Simulation summary

formula, symmetry, theory, result
MnRuOs3, Cmcm, r2SCAN meta-GGA, theoretical density 17.58 g/cm^3; decomposition energy ΔEd (compound minus competing phases) 24 meV atom⁻¹; cohesion energy 6.80 eV per atom; DOS(EF) 0.67 per eV per atom
NiCu3N, Pm-3m, DFT (PBEsol), atomic volume 10.6 Å³ per atom